1. V_O defect in the vicinity of the interface between Al2O3 and the As-terminated (001) surface of In0.5Ga0.5As, 3.6 Å into the amorphous Al2O3 from interface 1, the upper As-terminated (001) face of In0.5Ga0.5As against Al2O3, at a site bonded to 3 Al: r²SCAN (remark: one site in one model; shallow levels aren't counted) equilibrium defect charge state across the full band gap of In0.5Ga0.5As 0.00 e